First-principles data

1. L21 NbFe2Al: DFT-r2SCAN lowest q = 0 optical phonon frequency ν_opt (minus sign if imaginary) 247.4 cm-1, mean phonon thermal conductivity κ_ph at a temperature of 300 K 50.64 W/(m·K), mean κ_lat of the monoisotopic crystal at T = 300 K 54.72 W/(m·K)
2. Ta2WZrSe8 (space group No. 156): DFT-HSE06 theoretical bandgap 0.0 eV
3. MoVN (space group No. 156), in the unit cell of TiVN: DFT-r2SCAN ab-plane electron-phonon resistivity at 300 K 27.83 μΩ·cm, phonon-limited resistivity along the c axis at 300 K 21.90 μΩ·cm, λ_ep 1.057, electron MFP at 300 K 2.352 nm
4. ThCr2Si2-type LaNi2As2, under biaxial strain of +0.75% in the (001) plane: PET-MAD-S 1.6 (machine-learned potential) (remark: without LO-TO splitting) highest-frequency Γ mode without LO–TO splitting 230 cm-1